Within r2SCAN+U, CrZrVO6 [P4_2nm, #102] is found to have a mh* (ab plane) of 2.3 m0 and a mh* (∥ c) of 8.6 m0.
Within r2SCAN+rVV10, Ba2MgHfSe5 [Cmc2_1, #36] is found to have a mh* along b of 1.0 m0, a mh* (∥ c) of 1.5 m0 and a mh* along a of 2.1 m0.
Fr4AmO5 [C2, #5] was studied in r²SCAN, where its mh* along a equals 8.3 m0 and its mh* along b equals 36 m0.
C40H24CuN6O6 [P-1, #2] was studied in r2SCAN+rVV10, where its hole effective mass at 22 degrees from the direction perpendicular to the bc plane equals 1.5 m0, its hole effective mass at 12° from [011] equals 23 m0 and its hole effective mass at 21° from [01−1] equals 50 m0.
Sr2SbCl [I4_1/amd, #141] was studied in r2SCAN+rVV10, where its mh* (ab plane) equals 0.41 m0 and its mh* (∥ c) equals 0.42 m0.
Within r2SCAN+rVV10, C5H9LiO2 [P21/c] is found to have a mh* along b of 18 m0 and a mh* (∥ c) of 29 m0.
C4H8Br2CdO4Pb2 [P-1, #2] was studied in r2SCAN+rVV10, where its hole effective mass at 10° from [1−1−1] equals 1.8 m0, its hole effective mass at 22° from [11−1] equals 5.9 m0 and its hole effective mass at 23° from [101] equals 8.0 m0.
Within r2SCAN+U, TiTaO4 [P2_1/c, #14] is found to have a mh* (∥ c) of 4.7 m0 and a mh* along b of 5.3 m0.